crystal; space group; method; remark; ΔH_mix relative to ScZnSn (P63/mmc) and ScCdSn (P63/mmc) [meV/atom]
Sc4Zn3CdSn4; Imm2; HSEsol; doubtful: the cell and its end members may not have kept one structure; 7.833
Sn₄Cd₃ZnSc₄; Imm2, #44; vdW-DF-C09; doubtful: it includes the strain energy of another functional's geometry; 6.786